Computed values

| compound | space group | system | method | remark | defect formation enthalpy ΔH_f [eV] |
|---|---|---|---|---|---|
| CsNa2Bi | Pmmn | neutral Bi-site vacancy (V_Bi), 32-atom simulation cell, with respect to the elemental phases | DFT (r2SCAN) | - | 3.05 |
| Pt4AuCu | P4/mmm | neutral Au vacancy, 24-atom cell, from the pure elements | r2SCAN+SOC | doubtful: it includes the strain energy of another functional's geometry | 0.87 |
| Zr4ZnO2 | P21/m | neutral Zn vacancy, 28-atom cell, from the pure elements | r2SCAN+D3(BJ)-ATM | - | 1.52 |
| TiMoCu | P4/nmm | neutral Mo-on-Cu antisite, 24-atom cell, from the pure elements | DFT-LDA | doubtful: it includes the strain energy of another functional's geometry | 0.91 |
| CaRh2O6 | P-31m | neutral Rh-site vacancy (V_Rh), 27-atom simulation cell, with respect to the elemental phases | MACE-MPA-0 (machine-learned potential) | - | 5.45 |
| Ba3Sc2NbO9 | P-3m1 | neutral H interstitial, 30-atom cell, from the pure elements | DFT (PBEsol) | - | -1.65 |
| Hf3Rh3Ni2B | P-62m | neutral Hf-on-Rh antisite defect (Hf_Rh), 27-atom simulation cell, with respect to the elemental phases | r2SCAN+rVV10 | - | 2.09 |
| YSc2N | R-3m | neutral Sc-site vacancy (V_Sc), 36-atom simulation cell, with respect to the elemental phases | DFT (r2SCAN) | doubtful: it includes the strain energy of another functional's geometry | 2.69 |
| CoNi3Cu4 | Cmm2 | neutral Cu-site vacancy (V_Cu) (site 3 of 3), 32-atom simulation cell, with respect to the elemental phases | PET-OMat-S (machine-learned potential) | - | 1.44 |
| Fe4CoAl | P4/mmm | neutral Al-on-Fe antisite defect (Al_Fe) (14-fold site), 24-atom simulation cell, with respect to the elemental phases | DFT (PBEsol) | - | -0.11 |
| Mn3FeSi4 | R3 | neutral Fe-on-Si antisite defect (Fe_Si) (next to 1 Fe, 6 Mn and 6 Si), 32-atom simulation cell, with respect to the elemental phases | hybrid DFT (HSE06) | doubtful: it includes the strain energy of another functional's geometry | 0.95 |
| Sn2Pt2S3Se5 | P3m1 | neutral Sn self-interstitial (Sn_i), 48-atom simulation cell, with respect to the elemental phases | rVV10 | - | 0.34 |
| Ba2MgZn3Al4 | P-4m2 | neutral Al self-interstitial (Al_i), 30-atom simulation cell, with respect to the elemental phases | DFT (PBEsol) | - | 0.27 |
| Ba3SSe2 | P-3m1 | neutral S-on-Se antisite, 24-atom cell, from the pure elements | hybrid DFT (HSE06) | doubtful: it includes the strain energy of another functional's geometry | 0.06 |
| Ta5MoN6 | P31m | neutral N-site vacancy (V_N) (next to 5 Ta), 36-atom simulation cell, with respect to the elemental phases | DFT (r2SCAN) | - | 3.36 |
| Cr5MnSi2 | P-4m2 | neutral Cr-site vacancy (V_Cr) (site 1 of 2), 32-atom simulation cell, with respect to the elemental phases | PET-OMat-S (machine-learned potential) | - | 2.36 |
| Cd4ZnSeTe4 | Cm | neutral Cd vacancy (site 3 of 4), 30-atom cell, from the pure elements | DFT (r2SCAN) | - | 2.90 |
| W2TiVO8 | Imm2 | neutral O self-interstitial (O_i), 36-atom simulation cell, with respect to the elemental phases | N12 | doubtful: it includes the strain energy of another functional's geometry | 0.44 |
| Al7P3As3Sb | Imm2 | neutral Al-site vacancy (V_Al) (site 3 of 7), 28-atom simulation cell, with respect to the elemental phases | DFT (r2SCAN) | doubtful: the cell, or its vacuum, may be too small for this result | 3.99 |
| Ca2Pt4GaSn3 | P-4m2 | neutral Ca-site vacancy (V_Ca), 30-atom simulation cell, with respect to the elemental phases | DFT (r2SCAN) | - | 3.32 |
| ZrCr6P4 | P-6m2 | neutral Zr-on-Cr antisite defect (Zr_Cr) (11-fold site), 33-atom simulation cell, with respect to the elemental phases | MACE-MPA-0 (machine-learned potential) | - | -0.39 |
| Zn4Se3Te | Pmm2 | neutral Te vacancy, 32-atom cell, from the pure elements | r2SCAN+rVV10+SOC | - | 2.05 |
| TiSi3C4 | Amm2 | neutral Si-site vacancy (V_Si) (site 1 of 2), 64-atom simulation cell, with respect to the elemental phases | DFT (r2SCAN) | - | 4.92 |
| Zr2CoSi | Pmc21 | neutral Zr-site vacancy (V_Zr) (next to 4 Co and 3 Si), 32-atom simulation cell, with respect to the elemental phases | SevenNet-l3i5 (machine-learned potential) | - | 3.72 |
| BaCa3Pd | Pm-3m | neutral Ca-site vacancy (V_Ca), 35-atom simulation cell, with respect to the elemental phases | DFT (r2SCAN) | - | 1.36 |
| UNi4Zn | F-43m | neutral Ni-site vacancy (V_Ni), 24-atom simulation cell, with respect to the elemental phases | DFT (r2SCAN) | doubtful: it includes the strain energy of another functional's geometry | 1.53 |
| Y5Au2Sb | I4/mcm | neutral Sb-site vacancy (V_Sb), 32-atom simulation cell, with respect to the elemental phases | DFT-LDA | doubtful: it includes the strain energy of another functional's geometry | 3.97 |
| Y2Pt3PdGa2 | P3m1 | neutral Ga-on-Pd antisite defect (Ga_Pd), 32-atom simulation cell, with respect to the elemental phases | hybrid DFT (HSE06) | doubtful: it includes the strain energy of another functional's geometry | 0.56 |
| Mg2Cd3SSe4 | Cm | neutral Se-site vacancy (V_Se) (site 2 of 4), 30-atom simulation cell, with respect to the elemental phases | MACE-MPA-0 (machine-learned potential) | - | 2.58 |
| HfPd5Cu2 | C2/m | neutral Cu-site vacancy (V_Cu), 32-atom simulation cell, with respect to the elemental phases | DFT (PBEsol) | - | 1.21 |
| Ni6InSb | P-6m2 | neutral Sb-on-Ni antisite defect (Sb_Ni) (site 1 of 2), 24-atom simulation cell, with respect to the elemental phases | rMS-RPBEl | doubtful: it includes the strain energy of another functional's geometry | 1.56 |
| TiNb3Co7Cu | Cm | neutral Nb-site vacancy (V_Nb) (next to 9 Co, 3 Cu, 3 Nb and 1 Ti), 36-atom simulation cell, with respect to the elemental phases | DFT (r2SCAN) | - | 2.15 |